Simulation summary

At the r2SCAN meta-GGA level, the (331) surface of Zr6Cu7Zn16 (Fm-3m) shows a surface energy of 1.74 J/m2.

At the r2SCAN meta-GGA level, Hf₄PdC₃ (P6₃/mmc) shows an energy of formation of -0.96 eV/atom.

According to r²SCAN+rVV10, KPt₂S₃ (R-3m) has an energy of formation of -0.78 eV/atom.

According to r2SCAN meta-GGA, K₂CuVSe₄ (Fddd) has a net moment of 0.00 μB/atom.

At the r²SCAN, against HSE06's band edges level, indium on the tantalum site in Li₈TaNb₇O₂₄ (R3) shows a peak of the defect's emission of 2.35 eV and a defect's classical barrier to capture of 1.00 eV.

At the r2SCAN meta-GGA level, InN(110) (F-43m) shows a surface energy of 1.53 J/m2.

At the r²SCAN+rVV10 level, Ba₄Ga₄SnSe₁₂ (P-42₁c) shows an energy of formation of -1.40 eV/atom.

According to HSE06 hybrid DFT, Zn₂SiS₄ (I-4) has a computed band gap of 3.87 eV.